First-principles data

## aminated monoclinic HfO2(001), with 3.8 bridging NH2 and 3.8 bridging OH per nm², surface Hf atom (bonded to 6 O and N; 1.6 Å below the surface's top heavy atom; one of 4 alike)
r2SCAN+rVV10 results
remark: the surface is metastable, as it has a lower form
shortest Hf–O bond: 2.02 angstrom
longest Hf–O bond: 2.27 angstrom
r(Hf-N): 2.30 angstrom